Simulation summary

Calculations on ordered In₀.₂₅Ga₀.₇₅Te₀.₇₅Se₀.₂₅ (P3m1, #156) with CAM-B3LYP yield a calculated widest band gap in the vicinity of the Fermi level of 3.463 eV and a calculated occupied-unoccupied gap of 3.463 eV.

With PBEsol, we obtain for a neutral As antisite on the Ga site (As_Ga) (next to 2 As and 2 Sb) in ordered Ga₀.₂₅Al₀.₇₅As₀.₆₂₅Sb₀.₃₇₅ (Cm, #8) (32-atom simulation cell, with respect to the elemental phases) a defect formation enthalpy ΔHf of 1.56 eV.

Calculations on a neutral vacant Ba site (Va_Ba) (8-fold site) in CrBa₃O₅ (I4/mcm, #140) (36-site supercell) with r²SCAN yield an average outward displacement of the defect's nearest neighbors of 0.170 Å and a largest host-atom relaxation distance of 0.256 Å.

With MACE-MPA-0 (machine-learned potential), we obtain for Ga₆Ni₂Co (P-3m1, #164) a wavenumber of the lowest-lying optical phonon at the Brillouin zone centre (negative if imaginary) of 60.89 cm^-1.

Calculations on Pd₂V(100) surface (Immm, #71) (film thickness 12.1 Å) with HISS yield a DOS within ~0.2 eV of EF of 0.510 states/eV per atom.

Calculations on NiRh₄Ir₄ (I4/mmm, #139) with PBEsol yield a DOS within ~0.2 eV of EF of 1.219 states/eV per atom, a Voigt–Reuss–Hill shear modulus of 183.9 GPa, a modulus of elasticity (Hill average) of 465.1 GPa, a C11 of 601.1 GPa, a C12 of 162.0 GPa and a C13 of 233.2 GPa.

With HSE06, we obtain for CuPtW(100) surface (P4/nmm, #129) (film thickness 4.1 Å) a DOS within ~0.2 eV of EF of 0.440 states/eV per atom.

With PBEsol, we obtain for Ga₄Cu₂AuAg₃ (Amm2, #38) (remark: doubtful: it relaxed to a cell whose proportions differ from the given one's by over 8%) a DOS within ~0.4 eV of EF of 0.301 states/eV per atom, a frequency of the highest optical mode at Γ in the computed cell of 210.1 cm^-1 and an alloy formation enthalpy from the I4mm parent compounds Ag₂CuGa₂ and Au₂CuGa₂ of -4.332 meV per atom.

With HSE06, we obtain for niobium gallium carbide MAX phase(11-20) surface (P6₃/mmc, #194) (film thickness 4.7 Å) a DOS within ~0.2 eV of EF of 0.325 states/eV per atom.

Calculations on YLaSeS(11-20) surface (R3m, #160) (film thickness 8.0 Å) with HSE06 yield a calculated energy gap of 0.00 eV.

With HSE06, we obtain for the (010) surface of Cs2SnZn2Te4 (C2/m) (9.0 Å film) a valence band maximum below the vacuum level of 4.27 eV.

Calculations on Al₂InVSr₂S₈ (P-42m, #111) with LDA yield a largest local spin magnetic moment μ_spin of 1.754 Bohr magnetons.

With PBEsol, we obtain for Al₂AgMgSr (Imm2, #44) a DOS within ~0.4 eV of EF of 0.498 states/eV per atom.

With r²SCAN, we obtain for a substitutional Li dopant (Li_Ge) (site 1 of 2) in 4H-germanium (site fraction 1/32) (remark: doubtful) a substitutional energy of 1.59 eV.

With HSE06, we obtain for BeCN₂(100) surface (I-4m2, #119) (film thickness 8.9 Å) an electron affinity of 1.48 eV.

With r2SCAN+SOC, we obtain for OsAcRb₂O₆ (Fm-3m, #225) a DOS within ~0.4 eV of EF of 0.429 states/eV per atom.